Calculations on a Ga atom (bonded to 4 O; 3.78 Å from the defect) at interstitial H (charge -1; as a hydroxyl; nearest metals In at 2.4 Å, Zn at 2.5 Å, Ga at 2.6 Å, Zn at 2.9 Å and In at 3.0 Å) in amorphous InGaZnO₄ with DFT-r2SCAN (remark: not checked against measurements; a learned potential made the glass; the structure isn't a minimum in HSE06; it may ionize in a larger cell; metals trap two of the electrons, and in HSE06 such forms are almost never as stable as charge +1; without the cell's charged background, about 0.2 eV higher per unit of positive charge; with the core hole its sign may differ) yield an initial-state Ga 1s binding-energy shift (relative to its element's mean in the defect-free film) of 0.11 eV and an initial-state Ga 1s binding-energy shift (relative to the same atom without the defect) of 0.03 eV.